Calculated properties

We ran HSE06 on r²SCAN geometries on an O atom (bonded to 2 In and 1 Ga at 1.81 to 2.14 Å) in InGaZnO4 quenched into the amorphous state at 270 K ps⁻¹ (pristine structure from quench run 6) (remark: such values missed their lab check; a learned potential made the glass) and found that its ¹⁷O quadrupolar coupling constant C_Q is 4.99 MHz.